Crystal, System, Theory, Remark, QTAIM charge of the attacked Hf center [e], Bader charge on the leaving O atom [e], Partial charge (Bader) on the molecule's N [e], Bader charge on the transferred H atom [e]
amorphous HfO2, "reaction Hf-O + NH3 → Hf-NH2 + H-O of one molecule with one Hf-O bond, at one 2.04 Å bond picked as typical, with the attacked Hf bonded to 6 O, and the leaving O to 3 Hf at angles of 103° and 140° to the bond, with the molecule beside it, before it reacts", r2SCAN+rVV10, a learned potential made the glass; other bonds change too, 2.65, -1.32, -1.44, 0.53